DFT results

Ba$_3$Cu$_6$SiGe$_2$ (C2/m) (+0.75% equibiaxial strain in (001)) was studied in DFT-r2SCAN, where its atomic volume equals 22.0 Å3/atom.